Simulation summary

r²SCAN+D3(BJ)-ATM run on AlSiO3 in P-31m finished: ε(0) = 6.8
r2SCAN meta-GGA run on tetragonal lanthanum vanadate finished: ε(0) = 12.0
DFT (PBEsol) run on SnLiBr3 in P21/m finished: ε(0) = 14.7
r2SCAN meta-GGA run on ordered AgCl0.75Br0.25 in Pm-3m finished: ε(0) = 12.0
DFT (PBEsol) run on NaLa2InTe4 in P2/m (remark: doubtful) finished: ε(0) = 19.6
DFT (PBEsol) run on ordered MgTe0.75S0.25 in Cm finished: ε(0) = 8.1
DFT (PBEsol) run on InPO4 in I41/amd finished: ε(0) = 9.7
DFT (PBEsol) run on BiBa2SbO6 in C2/m, under uniaxial strain of +3% in the [100] direction finished: ε(0) = 34.6